crystal, case, method, remark, energy change on adsorption of the intact molecule (negative if bound) [eV]
a-SiO2 (4.1 OH/nm²), "tetrakis(dimethylamido)hafnium adsorbed on a full inhibitor layer of pivalic acid (bound by tBuCOOH + OH* → C5H9O2* + H2O; 2.8 per nm²), less one molecule per cell,, 1.45 nm² cell", optB88-vdW//r2SCAN+rVV10, not checked against measurements; one patch of a glass that a learned potential made; the slab has a lower form, -1.32